Simulation summary

compound; case; method; remark; result
a-In–Ga–Zn–O with cation ratio In:Ga:Zn = 2:3:1; "Ga atom (bonded to 4 O; 3.36 Å from the defect) at an O vacancy (charge +2; the missing O was bonded to 1 In and 2 Ga; nearest metals Ga at 2.4 Å, In at 2.5 Å, Ga at 3.4 Å, In at 3.4 Å and Ga at 3.4 Å)"; HSE06 on r2SCAN geometries; "such values missed their lab check; a learned potential made the glass; includes a lasting rearrangement of the glass"; C_Q(⁷¹Ga) 16.5 MHz
a-In–Ga–Zn–O with cation ratio In:Ga:Zn = 1:4:1; "Ga atom (with a share of the trapped electrons; neighbours O at 1.93, 1.95 and 2.14 Å; H at 1.80 Å; nearest metal Ga at 2.47 Å; 1.28 Å from the defect) at an O vacancy holding one H (charge -1; as H on metal; the missing O was bonded to 2 Ga and 1 Zn; nearest metals Ga at 1.3 Å, Ga at 1.7 Å, Zn at 2.1 Å, Ga at 3.0 Å and Ga at 3.5 Å)"; HSE06 on r2SCAN geometries; "such values missed their lab check; a learned potential made the glass; metals trap two of the electrons, and in HSE06 such forms are almost never as stable as charge +1"; "C_Q(⁷¹Ga) 11.9 MHz; quadrupole asymmetry parameter η 0.56"
amorphous Ga-Zn-O with Ga:Zn = 1:2; Ga atom (bonded to 4 O at 1.84 to 1.89 Å), pristine, quenched model 4; LAK on r2SCAN geometries; "such values missed their lab check; a learned potential made the glass; the sign means little, as η is near 1"; C_Q(⁷¹Ga) 12.0 MHz
a-Ga2O3; "Ga atom (bonded to 4 O; 3.25 Å from the defect) at an O vacancy holding two H (charge +2; as one H on metal and a hydroxyl; the missing O was bonded to 3 Ga; nearest metals Ga at 1.8 Å, Ga at 1.8 Å, Ga at 2.3 Å, Ga at 2.9 Å and Ga at 3.3 Å)"; HSE06 on r2SCAN geometries; "such values missed their lab check; a learned potential made the glass"; C_Q(⁷¹Ga) -13.7 MHz